DFT results

crystal, theory, remark, result
P63/mmc Ti3Al(10-10) on C2/m Al2O3(100), r²SCAN+rVV10, this method failed a lab check: work of separation, work of separation 1.42 J/m²
2L-TiSe2, r²SCAN+rVV10, this method failed a lab check: work of separation, work of separation 0.332 J/m²
Mo2B (001) [I4/mcm]/MgSe (100) [Fm-3m] interface, r²SCAN+rVV10, this method failed a lab check: work of separation, work of separation 1.35 J/m²
Si3Ge (210) [P-4m2] [diamond structure (310)]/TiO2 (100) [P42/mnm] interface, r²SCAN+rVV10, -, work of separation 1.32 J/m²; shortest distance across 1.68 Å; interface dipole -0.580 eV
Fm-3m VN(100) on Fm-3m Mg2Ge(110), r²SCAN+rVV10, this method failed a lab check: work of separation, work of separation 1.08 J/m²
Al (111) [Fm-3m]/Cu2O (111) [Pn-3m] interface, r²SCAN+rVV10, this method failed a lab check: work of separation, work of separation 2.11 J/m²
Rb2HgO2 (001) [I4/mmm]/SrZrO3 (100) [Pm-3m] interface, r²SCAN+rVV10, -, work of separation 1.75 J/m²; shortest distance across 2.24 Å; interface dipole -3.11 eV
"Th (111) [Fm-3m]/MoO2 (10-1) [P21/c] interface, lattice match 4", r²SCAN+rVV10, -, work of separation 3.25 J/m²; shortest distance across 2.16 Å; contact potential -1.20 eV